First-principles data

[r²SCAN] Hg3CdS4 (I-42m), (001) slab (remark: on (001), next to Hg and S): energy barrier for dissociating gaseous H2 on the surface (r²SCAN) = 1.27 eV, adsorption energy ΔE_ads of H2 dissociated into neighboring fragments, calculated with r2SCAN = 0.53 eV, DFT-r2SCAN transition-state energy for bond cleavage in H2 = 1.27 eV
[r²SCAN] MgGeTeO6 (P-31c), V_{O}^0: vacancy-induced change in total magnetic moment = 0.00 μ_B
[r²SCAN] Zr4Fe2N (Fd-3m): crystallographic density Dx = 7.08 g/cm3, decomposition energy ΔEd (compound minus competing phases) = 55 meV atom⁻¹, cohesive energy Ec = 5.89 eV atom⁻¹, density of states at the Fermi level = 0.72 per eV per atom
[r²SCAN] Ru63Sb (Fmm2): crystallographic density Dx = 12.39 g/cm3, decomposition energy ΔEd (compound minus competing phases) = 20 meV atom⁻¹, cohesive energy Ec = 6.22 eV atom⁻¹, density of states at the Fermi level = 0.74 per eV per atom
[r²SCAN+rVV10] Rh5Te8 (P-3m1): incompressibility = 77 GPa
[HSE] zircon-type TmCrO4 (remark: 4f levels left out): calculated Eg = 1.94 eV
[an optimally tuned hybrid (PBE-based, with a spin-orbit correction)] Y2O2Te (I4/mmm): min. direct gap minus Eg (optimally tuned hybrid DFT) = 1.13 eV
[r²SCAN] MgCuAs (P4/nmm), (001) slab: r²SCAN adsorption energy of H = 0.66 eV, ΔE_CH3* (r2SCAN) = 1.04 eV, E_ads(H) − E_ads(CH3) (r²SCAN) = -0.37 eV
[r²SCAN+rVV10, against HSE06's band edges] MgCdSe2 (P-4m2), Li_{Mg}: depth of the defect's deepest level from the nearer band edge = 0.57 eV, acceptor charge transition level referenced to the VBM = 0.57 eV, classical barrier for nonradiative carrier capture = 1.15 eV, acceptor PL peak energy = 1.46 eV
[the study of a defect (r²SCAN, against HSE06's band edges)] sphalerite-type CdSe, H_{i}: defect formation energy at mid-gap under the most favorable growth conditions = 1.38 eV
[r²SCAN+rVV10] SrCuScTe3 (Cmcm), (010) slab: surface formation energy = 0.59 J/m²
[r²SCAN+rVV10] Ba2SrWO6 (C2/m): crystallographic density Dx = 6.80 g/cm3, decomposition energy ΔEd (compound minus competing phases) = -34 meV atom⁻¹, cohesive energy Ec = 6.23 eV atom⁻¹
[r²SCAN] V6IrAl (Pm-3), (110) slab: surface formation energy = 3.11 J/m²
[r²SCAN] PtIn8(PF6)7F6 (P1), (100) slab (remark: perhaps lowered by a distortion): surface formation energy = 0.13 J/m²
[r²SCAN] HgPdP2O7 (C2/c), (100) surface: ionization potential = 5.82 eV
[r²SCAN+rVV10] ScVGe (I4/mmm), (001) surface: surface formation energy = 1.14 J/m²